{"compound": "BeHgZnTe₃ (010)", "space_group": "Cm", "system": "d_slab = 6.4 Å", "method": "PW91", "remark": "doubtful: it includes the strain energy of another functional's geometry", "surface energy [J/m²]": 0.22}
{"compound": "hcp gold (0001)", "system": "d_slab = 12.2 Å", "method": "PBE", "remark": "doubtful: it includes the strain energy of another functional's geometry", "surface energy [J/m²]": 0.62, "lab value": "Au (Fm-3m): mean surface energy 1.37 J/m²"}
{"compound": "alpha-HAlO₂ (010)", "system": "d_slab = 5.7 Å", "method": "MACE-MPA-0+D3(BJ) (machine-learned potential)", "surface energy [J/m²]": 1.65, "lab value": "HAlO2 (boehmite, Cmcm): mean surface energy 0.5 J/m²"}
{"compound": "AlBNAs", "space_group": "Cm", "system": "(010) surface, 5.3 Å film", "method": "PBEsol", "surface energy [J/m²]": 0.63}